Computed values

crystal	system	theory	remark	result
gaseous PbCl2⁺	doublet, cation of: lead dichloride	ωB97X-D3(BJ)	-	zero-point vibrational energy (ZPVE) 0.048 eV
gaseous WMe5	name: pentamethyltungsten	ωB97X-D3(BJ)	-	zero-point vibrational energy (ZPVE) 4.841 eV
gaseous CF3CHFCF3	name: 1,1,1,2,3,3,3-heptafluoropropane	ωB97X-D3(BJ)	-	zero-point vibrational energy (ZPVE) 1.377 eV
gaseous ZrCpMe2⁺	singlet, cation of: (cyclopentadienyl)dimethylzirconium	ωB97X-D3(BJ)	-	zero-point vibrational energy (ZPVE) 4.191 eV
gaseous MgCpBr	name: bromo(cyclopentadienyl)magnesium	ωB97X-D3(BJ)	-	zero-point vibrational energy (ZPVE) 2.328 eV
gaseous InEt2(hmds)⁻	doublet, anion of: (bis(trimethylsilyl)amido)diethylindium (INCA-1)	ωB97X-D3(BJ)	-	zero-point vibrational energy (ZPVE) 9.731 eV
gaseous SbMe2⁺	singlet, cation of: dimethylantimony	ωB97X-D3(BJ)	-	zero-point vibrational energy (ZPVE) 1.950 eV
gaseous Sb(SH)3⁻	doublet, anion of: tris(sulfanyl)antimony	ωB97X-D3(BJ)	-	zero-point vibrational energy (ZPVE) 0.727 eV; lowest harmonic vibrational wavenumber 38 cm⁻¹; max. harmonic vib. freq. 2752 cm⁻¹
gaseous Nb(SH)3	name: tris(sulfanyl)niobium	ωB97X-D3(BJ)	the neutral has a lower form	zero-point vibrational energy (ZPVE) 0.733 eV; lowest harmonic vibrational wavenumber 71 cm⁻¹; max. harmonic vib. freq. 2714 cm⁻¹
gaseous ScF3⁻	doublet, anion of: scandium trifluoride	ωB97X-D3(BJ)	-	zero-point vibrational energy (ZPVE) 0.136 eV
gaseous NHF	name: fluorohydridonitrogen	ωB97X-D3(BJ)	-	zero-point vibrational energy (ZPVE) 0.367 eV
gaseous CHCl2Br⁻	doublet, in loosely held pieces, anion of: bromodichloromethane	ωB97X-D3(BJ)	-	zero-point vibrational energy (ZPVE) 0.442 eV; lowest harmonic vibrational wavenumber 39 cm⁻¹; max. harmonic vib. freq. 3016 cm⁻¹
gaseous SiHBr3⁺	doublet, cation of: tribromosilane	ωB97X-D3(BJ)	-	zero-point vibrational energy (ZPVE) 0.339 eV; lowest harmonic vibrational wavenumber 97 cm⁻¹; max. harmonic vib. freq. 2369 cm⁻¹
gaseous AsH2(NMe2)	name: (dimethylamino)arsine	ωB97X-D3(BJ)	-	zero-point vibrational energy (ZPVE) 2.695 eV
gaseous YS⁺	singlet, cation of: yttrium monosulfide	ωB97X-D3(BJ)	-	zero-point vibrational energy (ZPVE) 0.036 eV; vibrational frequency (harmonic) 583 cm⁻¹
gaseous Ag(N2)⁺	singlet, cation of: (dinitrogen)silver	ωB97X-D3(BJ)	-	zero-point vibrational energy (ZPVE) 0.188 eV